1. quartz (silicon dioxide) (#154), point defect Va_{O}, charge -1, spin 1/2, about C1 symmetry, nucleus: O with 2 Si at 1.60 to 1.62 Å, 3.74 Å from the atom with the most spin: HSE06 (remark: a lower, rearranged state exists) ¹⁷O principal hyperfine coupling constant (smallest in magnitude) -8.32 MHz, ¹⁷O HFC principal value Aii (second largest in magnitude) -8.36 MHz, largest-magnitude principal value of the ¹⁷O hyperfine tensor -10.6 MHz, core spin-polarisation contribution to A_iso(¹⁷O) 0.26 MHz
2. Ti (P63/mmc), in tension along [0001], other stresses relaxed: r2SCAN (remark: in r2SCAN the structure is unstable, or nearly so, even before it's strained) interatomic distance for the most elongated Ti–Ti neighbor pair under 27.5% tensile strain 3.352 angstrom, interatomic distance for the most elongated Ti–Ti neighbor pair under 30% tensile strain 3.401 angstrom, interatomic distance for the most elongated Ti–Ti neighbor pair under 32.5% tensile strain 3.451 angstrom, interatomic distance for the most elongated Ti–Ti neighbor pair under 35% tensile strain 3.501 angstrom, interatomic distance for the most elongated Ti–Ti neighbor pair under 37.5% tensile strain 3.552 angstrom, interatomic distance for the most elongated Ti–Ti neighbor pair under 40% tensile strain 3.603 angstrom
3. nickel (111) surface with adsorbed CH3, slab area 0.85 × 10⁻¹⁴ cm² per cell: optB88-vdW//rev-vdW-DF2 (remark: not checked against measurements; the surface itself rearranges; a forced packing, past saturation) average binding energy per adsorbate at 11.8 per nm², with negative meaning bound -1.30 eV
4. interstitially incorporated O2 molecule in underdense amorphous InGaZnO4 (density 5.24 g cm⁻³), cavity-adjacent position occupied in the 0 charge state by spin-triplet O2, with a 2.40 Å Zn–O bond and the second O uncoordinated by metal: HISS (remark: a learned potential made the glass; not checked against measurements, and a related check on crystals missed; one site in one model) effective correlation energy U 0.62 eV
5. bond-breaking step that turns adsorbed SiCl3F into adsorbed SiCl3 plus fluorine adatom on Co/Si-terminated CoSi(100): r2SCAN+rVV10//rev-vdW-DF2 (remark: the same calculation in rev-vdW-DF2 missed its lab check; DFT didn't follow the whole path; the slab's lower magnetic state isn't used) activation energy (Ea) relative to the adsorbed reactant state 0.40 eV, ETS relative to the gas-phase reactant -0.31 eV
6. ruthenium aluminide (#221), freestanding 1.04 nm (100) film, 7 atomic layers thick, Al-terminated top and bottom, current in the [011] direction at 300 K: r2SCAN (remark: not checked against measurements) conductance per unit width in the ballistic limit 10.0 G₀/nm, area-specific ballistic conductance G_bal/A 0.744 ×10¹⁵ S/m², Sharvin conductance per unit area relative to the bulk value 0.546, σ/σ_bulk (same constant τ) 0.603
7. gas-phase reaction SiH3(NHEt) → SiH2 + EtNH2: ωB97M(2)//PBE0-D3(BJ) (remark: not checked against measurements) one-step enthalpy of the transition state relative to the reactants at 298 K 291.7 kJ mol⁻¹
8. bare Mo(110), reaction aniline → C6H6N* + H* (by C-H scission), 1.12 nm² cell: r2SCAN+rVV10 Bader charge on the reacting C atom in the transition state -0.41 e, Bader charge on the reacting H atom in the transition state -0.16 e
9. gaseous Sn(dmamp)⁻, triplet, rearranged, anion of: (1-dimethylamino-2-methyl-2-propoxo)tin: ωB97M-V//ωB97X-D3(BJ) (remark: the singlet is spin-contaminated, so the true gap is probably about twice this) S–T gap E_singlet − E_triplet (without ZPVE) 0.16 eV
10. gaseous C2F2, name: difluoroacetylene: B2GP-PLYP-D3(BJ)//ωB97X-D3(BJ) first vertical ionization energy 11.35 eV, adiabatic IP 11.00 eV, electron affinity (adiabatic) 0.56 eV
11. perovskite BaTiO3 with 1 Si for Ti in 8 formula units, stress-free, space group R3m, pseudocubic axes a ≤ b ≤ c, single domain at 0 K and fixed strain: LDA (remark: the same calculation in r2SCAN+rVV10 missed its lab check; functionals give different space groups; the cell is polar, so this may be a frozen ferroelectric's response) smallest principal component of the static permittivity tensor 80.0, middle eigenvalue of the static dielectric tensor 138, highest principal value of the static permittivity tensor 138
12. the gas-phase addition MoO2F2 + SiH2Cl2 → MoO(SiH2ClO)ClF2: ωB97M-V//ωB97X-D3(BJ) (remark: not checked against measurements) H(TS) − H(separated reactants) at 298 K on the singlet (S = 0) surface 54.8 kJ mol⁻¹
13. Mn + Mo system (two neutral atoms in free space), lowest state found, V(r)/(Z_1Z_2e²/4πε_0r): scalar-relativistic r2SCAN (remark: not checked against measurements) screening function at r = 0.25 Å 0.177, screening function at r = 0.3 Å 0.139, screening function at r = 0.35 Å 0.108, screening function at r = 0.4 Å 0.0861, screening function at r = 0.45 Å 0.0694, screening function at r = 0.5 Å 0.0564
14. Mg at the Σ13 (510)[001] symmetric tilt grain boundary in fcc Cu, solute coverage of one atom per 0.98 nm²: PBEsol (remark: only its sign in r2SCAN was checked against measurements) Δ(2γ_int) per solute atom in the Rice-Wang model, solute at its most stable site on either fracture surface (negative = embrittling) 0.07 eV
15. bare Ru(0001) surface, N atom (in C2H6N; bonded to 2 C, and to 2 Ru of the surface; one of 2 alike) of the adsorbed product of the step Ti(NMe2)3* → Ti(NMe2)2* + NMe2* (earlier: Ti(NMe2)4 dissociates at its bond to NMe2), areal coverage of 0.99 per square nanometer: r2SCAN ΔSCF on r2SCAN+rVV10 geometries (remark: not checked against measurements; the product may have lower forms) XPS chemical shift of N 1s relative to nitrogen bonded to 2 C and Ti in gaseous tetrakis(dimethylamido)titanium, corrected by adding the adsorbate-free substrate's work function 0.71 eV, initial-state part of the N 1s shift (relative to N bonded to 2 C and Ti in gaseous Ti(NMe2)4, after adding the adsorbate-free surface's work function) 3.20 eV, final-state (screening) part of the N 1s shift (relative to N bonded to 2 C and Ti in gaseous Ti(NMe2)4, after adding the adsorbate-free surface's work function) -2.49 eV
16. bare TiN(100), surface Ti atom (bonded to 5 N, and to F of the adsorbate; 0.1 Å above the adsorbate-free surface's top heavy atom; one of 2 alike) beside reacted octafluorocyclobutane (split into C4F6 (on Ti) and 2 × F (on Ti)), coverage 0.86 per nm²: RPBE ΔSCF on r2SCAN+rVV10 geometries (remark: its lab check passed, but had no case like this; other products may be lower) XPS chemical shift of Ti 2p3/2 from the substrate component 0.74 eV
17. adsorbed CF2 on an unsupported WSe2 monolayer, non-dissociative adsorption, θ = 0.66 nm⁻²: r2SCAN+rVV10 net charge of the adsorbed species by Bader partitioning -0.04 e, ΔE_vac on adsorption -0.04 eV
18. titanium monosilicide (#62), random distribution of silicon vacancies, c = 6.2/100 per lattice site, or 12% relative to Si sites only, static ions, directional average: r2SCAN + Kubo-Greenwood on PBEsol geometries (remark: not checked against measurements; may be somewhat high, as the method gives the perfect crystal a resistivity too; the host has few or slow carriers, so it may be off severalfold) residual resistivity ρ0 160 μΩ-cm, residual resistivity per unit defect concentration 26 μΩ cm per % of sites
19. wurtzite aluminum nitride (#186), point defect N_{Al}, charge -3, spin 1/2, about C1 symmetry, nucleus: N with 1 N at 1.34 Å and 2 Al at 1.81 Å, 1.34 Å from the atom with the most spin: r2SCAN on HSE06 geometries e²Qq/h (¹⁴N) -3.83 MHz, spin density integrated over the atom's Voronoi cell 0.400 electrons
20. bare monoclinic HfO2(-111), ordered monolayer of the phosphonic acid C6H6F9O3P (R-PO(OH)2 → RPO3H* + H*, R = 1H,1H,2H,2H-perfluorohexyl, H* on a surface anion), 3.44 molecules per nm², 3 per cell: optB88-vdW on rev-vdW-DF2 geometries (remark: this kind of calculation missed its lab check; such changes were mostly too negative) work function shift relative to the uncoated surface, from the vacuum potential step in the absence of band bending 0.08 eV
21. the gas-phase ion-pair formation e⁻ + AsH(OH) → AsH⁺ + OH⁻ + e⁻: r2SCAN-D4//ωB97X-D3(BJ) (remark: not checked against measurements) thermochemical reaction threshold ΔE(0 K) 11.41 eV
22. Sb-doped m-Hf0.5Zr0.5O2 (P21/c), 18.8 cat% Sb, with 4.69% compensating O vacancies, 0 GPa, Hf13Zr13Sb6O61 quasirandom supercell, single configuration: r2SCAN+rVV10 tr(ε^S)/3 (static, relative) 21.8, minimum principal value of the static relative permittivity tensor at fixed strain 18.6, middle eigenvalue of the static dielectric tensor at fixed strain 21.8, largest eigenvalue of the static dielectric tensor at fixed strain 24.9
23. outward diffusion of F at the Si-terminated Mo3Si(110) surface, 1.5 F atoms/nm², from its most stable site up to 2.15 Å deep to that on the surface: RPBE on rescaled rev-vdW-DF2 geometries (remark: not checked against measurements; the saddle leads to a state with a displaced host atom) effective barrier for the overall process, ZPE not included 0.10 eV
24. O + Mn system (two neutral atoms in free space), lowest-lying state found, measured from the free-atom dissociation limit: scalar-relativistic PBE0 (remark: not checked against measurements) pair interaction energy at an interatomic distance of 0.125 Å 9824.5 eV, pair interaction energy at an interatomic distance of 0.15 Å 7140.1 eV, pair interaction energy at an interatomic distance of 0.2 Å 4076.0 eV, pair interaction energy at an interatomic distance of 0.25 Å 2517.9 eV, pair interaction energy at an interatomic distance of 0.3 Å 1664.3 eV, pair interaction energy at an interatomic distance of 0.35 Å 1160.3 eV